According to vdW-DF-cx, Ba2Cu [R3m] has an atomic volume of 42.2 Å3/atom. According to r2SCAN meta-GGA, Al4C7Zr4 [P-3m1] has an atomic volume of 12.3 Å3/atom. At the a search for surface states (r2SCAN+rVV10) level, Be2MgTe4Zn [P21] (remark: may differ on a face or cut of like energy) shows a theoretical extension of empty surface states into the gap from the conduction band edge of 0.00 eV, a theoretical in-gap extent of occupied surface states above the bulk VBM of 0.00 eV and a theoretical portion of the bandgap spanned by surface states of 0.00 eV. According to r2SCAN meta-GGA, the (0001) surface of Mg3N3Y [P63/mmc] (remark: may be polar) has a γ_surf of 1.73 J m-2. According to r2SCAN meta-GGA, C2O4Ti9 [P-3c1] has a magnetization M of 0.00 μB per atom. According to r2SCAN meta-GGA, InMoO4 [P-3m1] has an atomic volume of 18.1 Å3/atom. According to r2SCAN meta-GGA, CuO3Zn2 [Imm2] has a highest magnetic moment on any atom of 0.64 μB, a magnetic polarization J of 0.17 T and a lowest energy among non-FM spin configurations, referenced to FM of 2 meV per magnetic atom. According to DFT (PBEsol), Ge5Ir8Li3 [Pm-3m] has an atomic volume of 13.0 Å3/atom. At the r2SCAN meta-GGA level, GeMo3Nb4 [Im-3m] shows a magnetization M of 0.00 μB per atom. According to r2SCAN meta-GGA, germanous oxide [P212121] has a formation energy from the elements of -1.17 eV per atom. In the lab, GeO (phase not stated) shows a formation enthalpy of -62.6 kcal/mol (298.15 K, brown form). According to r2SCAN meta-GGA, LiMnPt2 [I4/mmm] has a ρ of 13.38 g/cc, an energy above the convex hull of competing phases of 31 meV/atom, a cohesive energy per atom of 4.71 eV per atom and a N(EF) of 0.32 per eV per atom. At the r2SCAN meta-GGA level, HgSrTe2 [Pnnm] shows a magnetization M of 0.00 μB per atom. According to r2SCAN meta-GGA, AlMoSi [Fdd2] has a ρ of 5.90 g/cc, an energy above the convex hull of competing phases of 20 meV/atom, a cohesive energy per atom of 5.03 eV per atom and a N(EF) of 0.33 per eV per atom. At the r2SCAN meta-GGA level, Ge5KNi10 [P4/m] shows an atomic volume of 14.6 Å3/atom. At the HSEsol level, BKMgO3 [P213] shows a theoretical band gap of 6.24 eV. According to DFT (PBEsol), CsNbO6Te [Imma] has an atomic volume of 15.3 Å3/atom. At the r2SCAN meta-GGA level, S8Sc3Y4 [R-3m] shows a rigidity modulus of 57 GPa and an elastic modulus of 140 GPa. At the r2SCAN meta-GGA level, MnAg5In2 [Pmm2] shows a rigidity modulus of 30 GPa and an elastic modulus of 81 GPa. According to RPA, on RPBE's structures, the (1 1 0) surface of Al2CuRh [Fm-3m] (sites: 1) has a H adsorption energy (RPA) of -0.06 eV. At the r2SCAN+rVV10 level, AuPt7Sb16 [R-3] shows a rigidity modulus of 63 GPa and an elastic modulus of 161 GPa. According to r2SCAN+rVV10, Mo2Te3Se [Cmce] has a rigidity modulus of 29 GPa and an elastic modulus of 71 GPa. According to r2SCAN meta-GGA, Hf3Li2N4 [R-3m] has a bulk modulus K of 189 GPa. According to r2SCAN+rVV10, hexagonal GaTe [P63/mmc] has a ρ of 5.38 g/cc and a cohesive energy per atom of 3.18 eV per atom. Measurements on GaTe (monoclinic, C2/m) find a density of 5.44 g/cm³. According to r2SCAN meta-GGA, X2-yttrium oxyorthosilicate [C2/c] has an elongation of the equilibrium morphology of 1.12, a particle flatness (Wulff model) of 1.15, a relative area of the most exposed facet family in the Wulff construction of 19 %, a ⟨γ⟩_Wulff of 1.24 J m-2, a ΔEf (5 nm particle) of -3.520 eV per atom and a particle sphericity from the Wulff construction of 0.92. At the a search for hops corrected in HSE06 (with a learned potential, which alone relaxed some or all structures) level, ε-bismuth sesquioxide [Pccn] (remark: here with no correction for the supercell's size) shows a copper interstitial migration energy along the most favorable pathway (HSE06) of 0.44 eV. At the r2SCAN meta-GGA level, CoNiSi [Pmc21] shows a ρ of 7.65 g/cc, an energy above the convex hull of competing phases of 9 meV/atom, a cohesive energy per atom of 5.10 eV per atom and a N(EF) of 0.48 per eV per atom. According to PBE0, MgSO4 [Pnma] has a theoretical band gap of 8.58 eV. According to RPBE, the (001) surface of NaRh3O6 [Cmcm] (remark: relaxed again to a volume 9% larger than its try's) has an energy of oxygen adsorption with the revised Perdew–Burke–Ernzerhof (RPBE) functional of 3.31 eV. According to r2SCAN meta-GGA, O30PdZn29 [Cm] has a magnetization M of 0.00 μB per atom. According to r2SCAN meta-GGA, AlLiN4Si2 [I-4] has a ρ of 3.16 g/cc, an energy above the convex hull of competing phases of 35 meV/atom and a cohesive energy per atom of 5.57 eV per atom. At the r2SCAN meta-GGA level, Ni(C4H6N8)(N3)2 [P-1] shows a bulk modulus K of 18 GPa. According to DFT (PBEsol), Au2N6Ti7 [P-3m1] has a rigidity modulus of 117 GPa and an elastic modulus of 303 GPa.